manganese rhodium germanide (MnRhGe) (Pnma, No. 62), (201) face by r2SCAN meta-GGA → work function 4.39 eV
scandium niobium boride (ScNbB3) (Cmcm, No. 63), (150) face by r2SCAN meta-GGA → work function 3.63 eV
yttrium nickel telluride (Y5Ni2Te2) (Cmcm, No. 63), (021) face, spin polarization neglected by r2SCAN meta-GGA → work function 2.81 eV
tantalum niobium boride (Ta3Nb2B6) (Cmmm, No. 65), (111) face by r2SCAN meta-GGA → work function 4.25 eV
Zr5Ge3B (P63/mcm), (10-10) surface by r2SCAN meta-GGA → work function 4.37 eV
Ti3N2 (R-3c), (01-12) surface by DFT (PBEsol) → work function 3.14 eV
nickel aluminum germanide (Ni6AlGe) (P4/mmm, No. 123), (113) face by r2SCAN meta-GGA → work function 4.67 eV
zirconium tin nitride (Zr5Sn3N) (P6_3/mcm, No. 193), (10-10) face by r2SCAN meta-GGA → work function 4.21 eV
Ca2Pd4As3 (I-4m2), (114) surface by DFT (PBEsol) → work function 4.25 eV
AsTe (100) (Fm-3m, No. 225) by r2SCAN meta-GGA → work function 4.35 eV
A15 V3Ir (321) (Pm-3n, No. 223) by r²SCAN+rVV10 → work function 4.27 eV
WGeAs (110) (C2/m, No. 12) by DFT-LDA → work function 5.11 eV